Relaxed structures from a DFT study of Li on Mg's site next to N on O's site in MgO (Fm-3m)

They can include metastable forms, forms that only their symmetry keeps from distorting, and reference structures, such as a clean host or a free molecule. Many lattices were held, and may come from another functional. Learned potentials proposed many of the starting structures, and made any amorphous part.

A supercell with the defect (1 Li, 79 Mg, 1 N and 79 O atoms, net moment 2 μB), relaxed in HSE06:
160
Lattice="4.2038 8.4076 -8.4076 8.4076 8.4076 4.2038 8.4076 -8.4076 4.2038" pbc="T T T"
Mg 4.225 6.326 -6.299
O 6.298 6.257 -6.316
Mg 8.37 6.342 -6.309
Mg 8.386 10.489 -6.3
Li 6.306 8.406 -6.108
O 8.407 2.101 -4.205
Mg 10.504 2.102 -4.2
O 2.101 4.199 -4.199
Mg 4.207 4.208 -4.206
O 6.305 4.199 -4.2
Mg 8.405 4.209 -4.21
O 10.517 4.197 -4.208
Mg 12.612 4.211 -4.201
O 4.202 6.303 -4.203
Mg 6.304 6.327 -4.225
O 8.407 6.305 -4.209
Mg 10.504 6.308 -4.212
O 6.304 8.408 -4.153
Mg 8.385 8.409 -4.226
O 10.513 8.407 -4.202
O 8.405 10.51 -4.203
Mg 10.502 10.505 -4.208
O 10.501 12.604 -4.204
Mg 12.593 12.594 -4.199
O 12.588 14.689 -4.205
Mg 6.315 0.003 -2.103
O 8.406 0 -2.103
Mg 10.5 -0.003 -2.091
O 12.564 -0.008 -2.112
O 2.109 2.082 -2.086
Mg 4.21 2.109 -2.099
O 6.308 2.102 -2.101
Mg 8.411 2.105 -2.104
O 10.511 2.104 -2.109
Mg 12.65 2.064 -2.105
O 14.72 2.152 -2.111
O 4.203 4.205 -2.102
Mg 6.309 4.211 -2.108
O 8.412 4.205 -2.105
Mg 10.516 4.197 -2.107
O 12.611 4.207 -2.107
Mg 14.715 4.216 -2.09
O 6.308 6.301 -2.097
Mg 8.405 6.308 -2.112
O 10.509 6.303 -2.108
Mg 12.61 6.305 -2.107
O 14.711 6.311 -2.099
Mg 16.814 6.306 -2.101
Mg 6.304 8.408 -2.106
O 8.411 8.408 -2.1
Mg 10.504 8.407 -2.118
O 12.613 8.407 -2.104
Mg 14.714 8.408 -2.104
O 16.812 8.407 -2.102
Mg 8.402 10.507 -2.108
O 10.507 10.51 -2.104
Mg 12.609 10.508 -2.104
O 14.712 10.504 -2.099
Mg 10.509 12.613 -2.102
O 12.605 12.601 -2.1
Mg 14.711 12.6 -2.09
Mg 6.311 -2.102 0.007
O 8.408 -2.105 0.002
Mg 10.513 -2.099 -0.003
N 2.102 0 0.024
Mg 4.296 0.042 0.035
O 6.328 0.006 -0.006
Mg 8.414 0.002 0.002
O 10.507 0 0.002
Mg 12.632 -0.002 -0.021
O 4.228 2.127 -0.002
Mg 6.323 2.121 0.004
O 8.414 2.107 -0.003
Mg 10.518 2.098 -0.007
O 12.614 2.102 -0.002
Mg 14.714 2.081 -0.02
Mg 2.144 2.198 0.035
Mg 4.222 4.222 0.004
O 6.316 4.212 -0.001
Mg 8.412 4.207 -0.003
O 10.513 4.207 0.001
Mg 12.615 4.199 -0.004
O 14.709 4.21 0.008
Mg 16.808 4.198 -0.001
Mg 6.309 6.307 -0.002
O 8.414 6.309 0.002
Mg 10.509 6.293 -0.019
O 12.605 6.311 0.004
Mg 14.71 6.305 0.005
O 16.808 6.304 0.003
Mg 18.9 6.287 0.006
Mg 8.397 8.406 -0.018
O 10.511 8.408 -0.025
Mg 12.622 8.409 -0.016
O 14.709 8.407 0.005
Mg 16.81 8.406 0
O 18.895 8.402 -0.007
Mg 20.927 8.366 0.034
Mg 10.51 10.521 -0.017
O 12.608 10.505 0.003
Mg 14.714 10.511 0.002
Mg 10.51 8.407 1.976
Mg 6.302 -4.2 2.103
O 8.413 -4.211 2.107
Mg 10.513 -4.192 2.097
O 6.308 -2.105 2.096
Mg 8.409 -2.101 2.102
O 10.51 -2.1 2.099
Mg 12.616 -2.096 2.097
O 4.252 0.008 2.093
Mg 6.317 0.003 2.113
O 8.411 0 2.102
Mg 10.515 0 2.096
O 12.607 0 2.107
O 6.315 2.108 2.101
Mg 8.411 2.101 2.101
O 10.512 2.1 2.099
Mg 12.616 2.097 2.099
O 14.713 2.109 2.111
Mg 6.302 4.2 2.103
O 8.412 4.204 2.101
Mg 10.51 4.192 2.097
O 12.605 4.21 2.108
Mg 14.71 4.201 2.101
O 16.811 4.202 2.106
O 6.306 6.308 2.103
Mg 8.403 6.3 2.105
O 10.504 6.325 2.117
Mg 12.603 6.312 2.112
O 14.705 6.311 2.111
Mg 16.813 6.302 2.106
O 18.907 6.298 2.103
O 8.428 8.402 2.116
O 12.593 8.413 2.117
O 8.443 -6.34 4.202
O 10.515 -4.18 4.196
O 8.407 -2.101 4.201
Mg 10.512 -2.094 4.201
O 12.615 -2.097 4.204
Mg 8.408 0 4.202
O 10.509 0 4.204
Mg 12.611 0 4.201
O 14.718 0.001 4.209
O 8.406 2.098 4.203
Mg 10.509 2.094 4.202
O 12.613 2.1 4.206
Mg 14.714 2.103 4.205
O 16.82 2.098 4.211
O 10.504 4.18 4.198
Mg 12.611 4.196 4.209
O 14.707 4.21 4.207
Mg 16.814 4.202 4.206
Mg 10.468 6.21 4.237
O 12.577 6.339 4.203
O 12.616 -4.194 6.306
Mg 14.704 -0.003 6.302
Mg 12.612 2.101 6.306
O 14.72 2.097 6.311
Mg 16.822 2.095 6.316
O 12.614 4.2 6.301
